{"compound": "hexagonal GaN", "system": "copper incorporated on the gallium sublattice, charge +1, spin 3/2, about C3v symmetry, nucleus: Ga with 4 N at 1.93 to 1.97 Å, 3.2 Å from the atom with the most spin, mean of 9 alike", "method": "r2SCAN on HSE06 geometries", "remark": "the isotropic part lacks core polarization; in a test radical the isotropic part was over 25% off the all-electron value", "A_iso(⁶⁹Ga) [MHz]": -23.1, "anisotropic part (A∥ − a_iso)/2 of the ⁶⁹Ga hyperfine interaction [MHz]": 1.18}
{"compound": "zinc-blende GaAs", "system": "nitrogen–vacancy defect pair (N(As)–V(As)), charge 0, spin 1/2, about C1 symmetry, nucleus: Ga with 1 N at 2.04 Å and 3 As at 2.49 to 2.50 Å, 3.41 Å from the atom with the most spin", "method": "r2SCAN on HSE06 geometries", "remark": "this charge is never the stable one; the isotropic part lacks core polarization; in a test radical the isotropic part was over 25% off the all-electron value", "A_iso(⁶⁹Ga) [MHz]": 95.2, "anisotropic part (A∥ − a_iso)/2 of the ⁶⁹Ga hyperfine interaction [MHz]": 4.65}
{"compound": "indium gallium zinc oxide (InGaZnO₄)", "space_group": "P2/m", "system": "silicon–zinc defect pair (Si(Ga)–Zn(Ga)), Ga and Zn ordered in rows, charge +1, spin 1/2, about C1 symmetry, nucleus: Ga with 5 O at 1.85 to 2.14 Å, 1.94 Å from the atom with the most spin", "method": "r2SCAN on HSE06 geometries", "remark": "the isotropic part lacks core polarization; in a test radical the isotropic part was over 25% off the all-electron value", "A_iso(⁶⁹Ga) [MHz]": -62.3, "anisotropic part (A∥ − a_iso)/2 of the ⁶⁹Ga hyperfine interaction [MHz]": -0.92}
{"compound": "β-Ga2O3", "space_group": "C2/m", "system": "As on O's site, charge +2, spin 1/2, on the O site with 3 Ga at a mean 1.91 Å, about C1 symmetry, nucleus: Ga with 5 O at 1.91 to 2.07 Å and 1 As at 2.48 Å, 2.48 Å from the atom with the most spin", "method": "HSE", "remark": "this charge is never the stable one; the isotropic part lacks core polarization", "A_iso(⁶⁹Ga) [MHz]": 210, "anisotropic part (A∥ − a_iso)/2 of the ⁶⁹Ga hyperfine interaction [MHz]": 18.5}
{"compound": "cubic GaP", "system": "gallium–phosphorus divacancy (V(Ga)–V(P)), charge -1, spin 1/2, about Cs symmetry, nucleus: Ga with 3 P at 2.31 to 2.32 Å, 4.21 Å from the atom with the most spin", "method": "DD-PBE0 on HSE06 geometries", "remark": "this charge is never the stable one; the isotropic part lacks core polarization", "A_iso(⁶⁹Ga) [MHz]": 54.8, "anisotropic part (A∥ − a_iso)/2 of the ⁶⁹Ga hyperfine interaction [MHz]": 26.5}